Simulation summary

MoCoP (space group P-62m, No. 189) by MACE-MPA-0 (machine-learned potential) (remark: without LO-TO splitting) => highest-frequency Γ mode without LO–TO splitting 388 1/cm
1T-SnSe2, shear strain of +3.38% between the [11-20] and [0001] directions by optB88-vdW (remark: without LO-TO splitting) => highest-frequency Γ mode without LO–TO splitting 226 1/cm
BiTeF (space group P3m1, No. 156) by r²SCAN+D3(BJ) (remark: without LO-TO splitting) => highest-frequency Γ mode without LO–TO splitting 177 1/cm
InAl2NAs2 (space group I-4m2, No. 119) by r²SCAN (remark: without LO-TO splitting) => highest-frequency Γ mode without LO–TO splitting 463 1/cm
InAl3P2As2 (space group R3m, No. 160), under 2 GPa by GGA-PBEsol (remark: without LO-TO splitting) => highest-frequency Γ mode without LO–TO splitting 457 1/cm
Sn3GeSe4 (space group Cm, No. 8), under 1 GPa by GGA-PBEsol (remark: without LO-TO splitting) => highest-frequency Γ mode without LO–TO splitting 226 1/cm
MnSiO3 (space group R-3), +0.8% biaxial strain in the (0001) plane by GGA-PBEsol (remark: without LO-TO splitting) => highest-frequency Γ mode without LO–TO splitting 754 1/cm
LaGaAl (space group P-6m2, No. 187) by DFT-LDA (remark: without LO-TO splitting) => highest-frequency Γ mode without LO–TO splitting 333 1/cm